Simulation summary

* SiC (space group F-43m), in tension along [211], other stresses relaxed: r²SCAN d(Si–C) of the most stretched bond at tensile strain ε = 12.5% 2.082 angstrom, d(Si–C) of the most stretched bond at tensile strain ε = 15% 2.149 angstrom, d(Si–C) of the most stretched bond at tensile strain ε = 17.5% 2.233 angstrom, d(Si–C) of the most stretched bond at tensile strain ε = 18.8% 2.279 angstrom, d(Si–C) of the most stretched bond at tensile strain ε = 20% 2.341 angstrom